First-principles data

Mg₂Pd in Fd3̄m, #227, r2SCAN-optimized geometry; DFT-r2SCAN; mean Fermi velocity 6.52 ×10⁵ m/s